First-principles data

crystal, system, functional, remark, "trap energy above the valence band of 1L MoS2, +1/0 transition [eV]"
an O vacancy near the interface of amorphous Al2O3 on monolayer MoS2, "2.1 Å into the amorphous Al2O3 from interface 1, at a site bonded to 3 Al", r2SCAN+rVV10, one site in one model; a metastable level in HSE06; not converged with the cell's size; the same calculation in HSE06 missed its lab check, 1.42